Formula; Space group; Case; Functional; Remark; Result
BaSn2O3; Imma; -; HSE; -; theoretical electronic band gap 1.27 eV
MgTi2C; P63/mmc; (10-10) facet, d_slab = 13.3 Å; GGA-PBEsol; -; surface energy per unit area 2.21 J m-2
In5GaAs6; P3m1; neutral Vac_In (site 4 of 5), 36-atom host supercell; r²SCAN; -; "average nearest-neighbor outward relaxation at the defect site -0.322 Å; displacement d_max of the most displaced host atom 0.347 Å"
Nb2In; P21/m; -; r²SCAN+D3(BJ)+SOC; doubtful: the average over energy may be far from the value at the Fermi level itself, and can even change the other way; near-Fermi-level density of states (DOS, window half-width ≈ 0.4 eV) 0.661 states/eV per atom